Calculated properties

1. GaAs (gallium arsenide), Ga-site vanadium, chemical potentials referenced to the elemental phases: r2SCAN with HSE06 band edges (remark: not checked against measurements) defect formation energy at mid-gap 0.76 eV, q minimizing the formation energy E_f(q) at E_F = E_g/2 above the VBM 0.00 e
2. 3C-SiC (F-43m), interstitial Li, with the pure elements as reservoirs: rev-vdW-DF2 with HSE06 band edges (remark: a lower state may be missing; not checked against measurements) defect formation energy at mid-gap 0.79 eV, q minimizing the formation energy E_f(q) at E_F = E_g/2 above the VBM 1 e
3. ordered InAs0.25P0.75 (P-43m), Mo_{i}, ordered alloy, chemical potentials referenced to the elemental phases: r2SCAN+rVV10 with HSE06 band edges (remark: a lower state may be missing; not checked against measurements) defect formation energy at mid-gap 3.52 eV, q minimizing the formation energy E_f(q) at E_F = E_g/2 above the VBM 2 e
4. ferroelectric lithium tantalate (R3c), B_{O}, chemical potentials referenced to the elemental phases: rev-vdW-DF2 with HSE06 band edges (remark: an unsure finite-size correction; not checked against measurements) defect formation energy at mid-gap 1.47 eV, q minimizing the formation energy E_f(q) at E_F = E_g/2 above the VBM 5 e
5. β-silicon nitride, Mg_{Si}, chemical potentials referenced to the elemental phases: rev-vdW-DF2 with HSE06 band edges (remark: not checked against measurements) defect formation energy at mid-gap 1.63 eV, q minimizing the formation energy E_f(q) at E_F = E_g/2 above the VBM -2 e
6. 2H-MoS2 (P63/mmc), interstitial Fe, with the pure elements as reservoirs: hybrid DFT (HSE06) (remark: a lower state may be missing; a hybrid suits this metal reservoir poorly; not checked against measurements) defect formation energy at mid-gap 1.36 eV, q minimizing the formation energy E_f(q) at E_F = E_g/2 above the VBM 1 e, charge-state +2 formation energy (E_F at the VB maximum) 0.17 eV, charge-state +1 formation energy (E_F at the VB maximum) 0.63 eV, charge-state 0 formation energy (E_F at the VB maximum) 1.86 eV
7. 2H-tungsten disulfide, Fe_{W}, chemical potentials referenced to the elemental phases: rev-vdW-DF2 with HSE06 band edges (remark: not checked against measurements) defect formation energy at mid-gap 2.97 eV, q minimizing the formation energy E_f(q) at E_F = E_g/2 above the VBM 0.00 e
8. ZnSe (zinc selenide), Ti_{Zn}, chemical potentials referenced to the elemental phases: r2SCAN with HSE06 band edges (remark: not checked against measurements) defect formation energy at mid-gap -0.12 eV, q minimizing the formation energy E_f(q) at E_F = E_g/2 above the VBM 1 e
9. tetragonal BaTiO3 (P4mm), Cu on Ti's site, with the pure elements as reservoirs: hybrid DFT (HSE06) (remark: the perfect host is probably unstable at 0 K; a hybrid suits this metal reservoir poorly; not checked against measurements) defect formation energy at mid-gap 8.25 eV, q minimizing the formation energy E_f(q) at E_F = E_g/2 above the VBM -2 e, charge-state -1 formation energy (E_F at the VB maximum) 11.11 eV, charge-state -2 formation energy (E_F at the VB maximum) 11.61 eV, charge-state -3 formation energy (E_F at the VB maximum) 14.34 eV
10. zinc-blende GeSi (F-43m), Cr on Si's site, with the pure elements as reservoirs: hybrid DFT (HSE06) (remark: a hybrid suits this metal reservoir poorly; not checked against measurements) defect formation energy at mid-gap 2.14 eV, q minimizing the formation energy E_f(q) at E_F = E_g/2 above the VBM 0.00 e, charge-state 0 formation energy (E_F at the VB maximum) 2.14 eV, charge-state -1 formation energy (E_F at the VB maximum) 2.77 eV
11. MgO (magnesium oxide), Cu_{Mg}, chemical potentials referenced to the elemental phases: hybrid DFT (HSE06) (remark: not checked against measurements) defect formation energy at mid-gap 4.56 eV, q minimizing the formation energy E_f(q) at E_F = E_g/2 above the VBM 0.00 e, charge-state +1 formation energy (E_F at the VB maximum) 3.20 eV, charge-state 0 formation energy (E_F at the VB maximum) 4.56 eV, charge-state -1 formation energy (E_F at the VB maximum) 8.39 eV
12. 2H-WSe2 (P63/mmc), interstitial Pt, with the pure elements as reservoirs: r2SCAN+rVV10 with HSE06 band edges (remark: a lower state may be missing; not checked against measurements) defect formation energy at mid-gap 2.26 eV, q minimizing the formation energy E_f(q) at E_F = E_g/2 above the VBM 0.00 e
13. InP (indium phosphide), Zn_{In}, chemical potentials referenced to the elemental phases: r2SCAN+rVV10 with HSE06 band edges (remark: not checked against measurements) defect formation energy at mid-gap 0.45 eV, q minimizing the formation energy E_f(q) at E_F = E_g/2 above the VBM -1 e
14. cristobalite-like germanium diselenide (I-42d), Br_{Se}, chemical potentials referenced to the elemental phases: r2SCAN+rVV10 with HSE06 band edges (remark: not checked against measurements) defect formation energy at mid-gap 0.55 eV, q minimizing the formation energy E_f(q) at E_F = E_g/2 above the VBM 1 e
15. CdI2-type hafnium disulfide, Ge_{Hf}, chemical potentials referenced to the elemental phases: hybrid DFT (HSE06) (remark: a hybrid suits this metal reservoir poorly; not checked against measurements) defect formation energy at mid-gap 5.27 eV, q minimizing the formation energy E_f(q) at E_F = E_g/2 above the VBM 0.00 e, charge-state +2 formation energy (E_F at the VB maximum) 5.08 eV, charge-state 0 formation energy (E_F at the VB maximum) 5.27 eV, charge-state -1 formation energy (E_F at the VB maximum) 6.47 eV, charge-state -2 formation energy (E_F at the VB maximum) 7.71 eV
16. hexagonal boron nitride, Ni_{i}, chemical potentials referenced to the elemental phases: r2SCAN+rVV10 with HSE06 band edges (remark: a lower state may be missing; not checked against measurements) defect formation energy at mid-gap 3.21 eV, q minimizing the formation energy E_f(q) at E_F = E_g/2 above the VBM 0.00 e